Simulation summary

moly disilicide in #139, molybdenum vacancy
functional: PBEsol + transition-state theory with r2SCAN vibrations
remark: the same calculation in r2SCAN missed its lab check on diffusion in compounds; a lower path may exist; uses lower magnetic states in which it wasn't relaxed
log10 of the defect's own diffusion coefficient in cm²/s at 300 °C (in the basal plane): -48.3